{"compound": "AlGa₃P₄", "space_group": "P4̄3m", "system": "B_P defect, alloy with an ordered atomic arrangement", "method": "G0W0 from r2SCAN + r2SCAN relaxation energies", "remark": "not converged with the cell's size; not checked against measurements", "transition level above valence band (-1/-2) [eV]": 0.94}
{"compound": "3C-SiC", "space_group": "F-43m", "system": "Au on Si's site, net spin 2 μB at charge +1 and 3 μB at charge 0", "method": "DFT-HSE06", "transition level above valence band (+1/0) [eV]": 0.55, "transition level below conduction band (+1/0) [eV]": 1.67}
{"compound": "beta-Si3N4", "space_group": "P63/m", "system": "B on Si's site next to Si on N's site, on the N site with 3 Si neighbours at a mean 1.73 Å, net spin 0 μB at charge +2 and 1 μB at charge +1", "method": "DFT-HSE06", "transition level above valence band (+2/+1) [eV]": 1.52, "transition level below conduction band (+2/+1) [eV]": 4.24}
{"compound": "zircon (O₄SiZr)", "system": "Ca_Si defect", "method": "r2SCAN with HSE06 band edges", "remark": "a charge may not be stable; the host's gap may be too narrow; the carriers probably lie mostly on the host's atoms", "transition level above valence band (+3/+2) [eV]": 0.86, "transition level below conduction band (+3/+2) [eV]": 5.59, "transition level above valence band (+2/+1) [eV]": 1.02, "transition level below conduction band (+2/+1) [eV]": 5.43}
{"compound": "Aurivillius-phase Bi₂O₉SrTa₂", "space_group": "Cmc2₁", "system": "Cu_Bi defect", "method": "G0W0 from r2SCAN + r2SCAN relaxation energies", "remark": "less sure for a partly filled d or f shell; the host's gap is unsure; not converged with the cell's size; not checked against measurements", "transition level above valence band (0/-1) [eV]": 1.59}
{"compound": "hafnon (HfO₄Si)", "system": "Ag_Si defect", "method": "DFT-HSE06", "remark": "less sure for a partly filled d or f shell; the host's gap may be too narrow", "transition level above valence band (+1/-1) [eV]": 1.72, "transition level below conduction band (+1/-1) [eV]": 5.52, "transition level above valence band (-1/-2) [eV]": 3.05, "transition level below conduction band (-1/-2) [eV]": 4.19, "transition level above valence band (-2/-3) [eV]": 4.30, "transition level below conduction band (-2/-3) [eV]": 2.94}
{"compound": "C", "space_group": "Fd3̄m", "system": "nearest-neighbor Ge_C–Mg_C pair, net magnetization 1 μB (q = -1), 0 μB (q = -2)", "method": "DD-r2SCAN", "remark": "it has rearranged away from the named sites; the pair isn't bound at some charges", "transition level above valence band (-1/-2) [eV]": 5.08, "transition level below conduction band (-1/-2) [eV]": 0.51}
{"compound": "added Ni atom in a-La₂O₃", "system": "lowest-energy site per supercell, averaged over supercells", "method": "DD-PBE0 on r2SCAN geometries", "remark": "not checked against measurements; a learned potential made the glass; charge or spin leaves the guest in some cells", "transition level above valence band (+1/0) [eV]": 3.73}
{"compound": "ferroelectric LiO₃Ta", "system": "Feᵢ defect", "method": "DFT-HSE06", "remark": "a lower state may be missing; less sure for a partly filled d or f shell; the host's gap is unsure; the guest may have taken a host atom's site; this method missed its lab check", "transition level above valence band (+5/+3) [eV]": 0.80, "transition level below conduction band (+5/+3) [eV]": 4.63, "transition level above valence band (+3/+2) [eV]": 3.07, "transition level below conduction band (+3/+2) [eV]": 2.36, "transition level above valence band (+2/+1) [eV]": 4.97, "transition level below conduction band (+2/+1) [eV]": 0.46}
{"compound": "freestanding 2H-phase MoS₂ monolayer with one S atom replaced by F under 4% in-plane biaxial tension", "method": "DFT-HSE06", "remark": "such values missed their lab check", "transition level above valence band (+1/0) [eV]": 0.47, "transition level below conduction band (+1/0) [eV]": 0.82, "transition level relative to the vacuum level (+1/0) [eV]": -5.68}
{"compound": "HfO₄Zr", "space_group": "Pc", "system": "nearest-neighbor Sc_Hf–Sr_Hf pair, chemically ordered alloy, most stable configuration at every charge state", "method": "DD-r2SCAN", "remark": "the pair may not be bound; not checked against measurements", "transition level above valence band (-1/-3) [eV]": 1.91, "pressure coefficient of the transition level's height above the valence band (-1/-3) [meV/GPa]": 9, "pressure coefficient of the transition level's depth below the conduction band (-1/-3) [meV/GPa]": 4}
{"compound": "CN₄Si₂", "space_group": "Aea2", "system": "Au_C defect", "method": "DD-RSH-CAM", "remark": "spin-orbit coupling matters here, and is left out; less sure for a partly filled d or f shell", "transition level above valence band (0/-1) [eV]": 3.21, "transition level below conduction band (0/-1) [eV]": 4.25, "transition level above valence band (-1/-2) [eV]": 4.21, "transition level below conduction band (-1/-2) [eV]": 3.24, "transition level above valence band (-2/-3) [eV]": 4.64, "transition level below conduction band (-2/-3) [eV]": 2.81}
{"compound": "bixbyite Dy₂O₃", "system": "Crᵢ defect", "method": "DFT-HSE06", "remark": "a lower state may be missing; less sure for a partly filled d or f shell; the host's gap may be too narrow; this method missed its lab check", "transition level above valence band (+1/0) [eV]": 4.78, "transition level below conduction band (+1/0) [eV]": 0.68}
{"compound": "Si", "system": "Tc_Si defect, net magnetization 2 μB (q = +1), 1 μB (q = 0)", "method": "HISS", "remark": "this method missed its lab check", "transition level above valence band (+1/0) [eV]": 0.28, "transition level below conduction band (+1/0) [eV]": 1.14, "experiment": "Si (Fd-3m): defect level below the conduction band 0.35 eV (for Tc, donor)"}
{"compound": "rhombohedral YOF", "space_group": "R-3m", "system": "interstitial Ni", "method": "r2SCAN with HSE06 band edges", "remark": "a lower state may be missing; less sure for a partly filled d or f shell; an unsure finite-size correction; the carriers may be the host's own; a charge may not be stable; the host's gap may be too narrow", "transition level above valence band (+4/+3) [eV]": 0.41, "transition level below conduction band (+4/+3) [eV]": 6.23, "transition level above valence band (+3/+2) [eV]": 0.90, "transition level below conduction band (+3/+2) [eV]": 5.74}
{"compound": "m-HfO₂", "system": "nearest-neighbor Sc_Hf–Sc_Hf pair, lowest-energy configuration for each charge state", "method": "DD-r2SCAN", "remark": "the pair may not be bound; its two charges lie on unlike sites or axes; not checked against measurements", "transition level above valence band (0/-2) [eV]": 1.61, "pressure coefficient of the transition level's height above the valence band (0/-2) [meV/GPa]": 9, "pressure coefficient of the transition level's depth below the conduction band (0/-2) [meV/GPa]": -1}